Computed values

CsIn2VCl6 [P21/c] was studied in r2SCAN+U+rVV10, where its electrons per atom (filled shells, Cs 5p) equals 6.0, its band centre from the valence band top (filled shells, Cs 5p) equals -8.23 eV, its electrons per atom (filled shells, In 5s) equals 1.8, its band centre from the valence band top (filled shells, In 5s) equals -2.69 eV, its electrons per atom (filled shells, In 5p) equals 0.9 and its electrons per atom (filled shells, V 3d) equals 3.4.
Within r2SCAN+rVV10, C₁₃H₁₄BrNO₃ [No. 5] is found to have an electrons per atom (filled shells, C 2p) of 2.7, a band centre from the valence band top (filled shells, C 2p) of -4.61 eV, an electrons per atom (filled shells, H 1s) of 0.7, a band centre from the valence band top (filled shells, H 1s) of -5.09 eV, an electrons per atom (filled shells, O 2p) of 4.5 and a band centre from the valence band top (filled shells, O 2p) of -3.41 eV.
Within DFT-r2SCAN, Cr₂AlB₂ [No. 127] is found to have an electrons per atom (filled shells, Cr 3d) of 5.3, a band centre from the Fermi level (filled shells, Cr 3d) of -2.23 eV, an electrons per atom (filled shells, Al 3p) of 1.9, a band centre from the Fermi level (filled shells, Al 3p) of -5.12 eV, an electrons per atom (filled shells, B 2p) of 2.6 and a band centre from the Fermi level (filled shells, B 2p) of -4.58 eV.
CoIrZn [I4mm] was studied in DFT-r2SCAN, where its electrons per atom (filled shells, Co 3d) equals 7.8, its band centre from the Fermi level (filled shells, Co 3d) equals -2.72 eV, its electrons per atom (filled shells, Ir 5d) equals 8.2, its band centre from the Fermi level (filled shells, Ir 5d) equals -3.21 eV, its electrons per atom (filled shells, Zn 3d) equals 10 and its band centre from the Fermi level (filled shells, Zn 3d) equals -7.46 eV.
PbCuHgO4 [Imma] was studied in r2SCAN+U, where its electrons per atom (filled shells, Hg 5d) equals 9.9, its band centre from the Fermi level (filled shells, Hg 5d) equals -5.27 eV, its electrons per atom (filled shells, O 2p) equals 5.0 and its band centre from the Fermi level (filled shells, O 2p) equals -2.67 eV.
Ti₃Ga₂Al₃ [No. 47] was studied in DFT-r2SCAN, where its electrons per atom (filled shells, Al 3p) equals 2.2 and its band centre from the Fermi level (filled shells, Al 3p) equals -3.82 eV.
Within DFT-r2SCAN, AgAuSn₃ [No. 15] is found to have an electrons per atom (filled shells, Ag 4d) of 9.8, a band centre from the Fermi level (filled shells, Ag 4d) of -5.23 eV, an electrons per atom (filled shells, Au 5d) of 9.6, a band centre from the Fermi level (filled shells, Au 5d) of -5.24 eV, an electrons per atom (filled shells, Sn 5s) of 1.6 and a band centre from the Fermi level (filled shells, Sn 5s) of -7.02 eV.
Within r2SCAN+rVV10, Cs₃H₂I [No. 164] is found to have an electrons per atom (filled shells, Cs 5p) of 6.0, a band centre from the valence band top (filled shells, Cs 5p) of -8.19 eV, an electrons per atom (filled shells, H 1s) of 1.6, a band centre from the valence band top (filled shells, H 1s) of -0.33 eV, an electrons per atom (filled shells, I 5p) of 5.7 and a band centre from the valence band top (filled shells, I 5p) of -1.55 eV.
Within DFT-r2SCAN, alpha-UOF₄ is found to have an electrons per atom (filled shells, F 2p) of 5.3 and a band centre from the valence band top (filled shells, F 2p) of -2.30 eV.
Ba₂Sb₂O₇ [No. 74] was studied in DFT-r2SCAN, where its electrons per atom (filled shells, O 2p) equals 5.2 and its band centre from the valence band top (filled shells, O 2p) equals -2.09 eV.
VMoNi [No. 129] was studied in DFT-r2SCAN, where its electrons per atom (filled shells, V 3d) equals 3.9, its band centre from the Fermi level (filled shells, V 3d) equals -2.20 eV, its electrons per atom (filled shells, Mo 4d) equals 5.3, its band centre from the Fermi level (filled shells, Mo 4d) equals -2.65 eV, its electrons per atom (filled shells, Ni 3d) equals 8.8 and its band centre from the Fermi level (filled shells, Ni 3d) equals -2.28 eV.
C₁₁H₉NO₄ [No. 4] was studied in r2SCAN+rVV10, where its electrons per atom (filled shells, N 2p) equals 3.6 and its band centre from the valence band top (filled shells, N 2p) equals -5.40 eV.
Within r2SCAN+rVV10, BiSnSe [No. 156] is found to have an electrons per atom (filled shells, Bi 6s) of 1.8, a band centre from the valence band top (filled shells, Bi 6s) of -10.80 eV, an electrons per atom (filled shells, Bi 6p) of 3.1, a band centre from the valence band top (filled shells, Bi 6p) of -2.62 eV, an electrons per atom (filled shells, Sn 5s) of 1.8 and a band centre from the valence band top (filled shells, Sn 5s) of -6.33 eV.
PdRuBr₆ [No. 12] was studied in r2SCAN+rVV10, where its electrons per atom (filled shells, Pd 4d) equals 8.9, its band centre from the valence band top (filled shells, Pd 4d) equals -2.11 eV, its electrons per atom (filled shells, Ru 4d) equals 6.6, its band centre from the valence band top (filled shells, Ru 4d) equals -2.84 eV, its electrons per atom (filled shells, Br 4p) equals 5.2 and its band centre from the valence band top (filled shells, Br 4p) equals -2.65 eV.
Within r2SCAN+rVV10, Rb₂KSbCl₆ [No. 14] is found to have an electrons per atom (filled shells, Rb 4p) of 6.0, a band centre from the valence band top (filled shells, Rb 4p) of -9.46 eV, an electrons per atom (filled shells, K 3p) of 6.0, a band centre from the valence band top (filled shells, K 3p) of -12.16 eV, an electrons per atom (filled shells, Sb 5s) of 2.0 and a band centre from the valence band top (filled shells, Sb 5s) of -6.87 eV.
Tl₂TcF₇ [No. 15] was studied in DFT-r2SCAN, where its electrons per atom (filled shells, Tl 6s) equals 1.9, its band centre from the valence band top (filled shells, Tl 6s) equals -2.38 eV, its electrons per atom (filled shells, Tl 6p) equals 0.4, its band centre from the valence band top (filled shells, Tl 6p) equals -3.93 eV, its electrons per atom (filled shells, Tc 4d) equals 4.3 and its band centre from the valence band top (filled shells, Tc 4d) equals -4.48 eV.